Calculated properties

Formula; Theory; Breaking B-F bond distance at the TS [Å]; Magnitude of the imaginary frequency at the transition state in the rigid-slab approximation [cm-1]; net Bader charge of the adsorbate at the transition state [e]; ZPE correction to the forward barrier [eV]
BH2F(ads) → BH2(ads) + F(ads) on the Mo(321) surface; rev-vdW-DF2; 1.88; 309; -1.07; -0.04